First-principles data

* BiAsSe2Te (space group R3m), 2D sheet, 2L: LDA calculated minimum direct band gap 0.507 eV
* Ti2ZrHfO8 (space group I-4): LDA average volume per atom 10.3 Å3/atom
* (11-20)-oriented AlInCu2Se4 surface (space group P-3m1), 3.9 Å slab: PBE ionisation energy 5.70 eV
* KRb2Bi (space group F-43m): PBE formation energy from the elements -0.34 eV/atom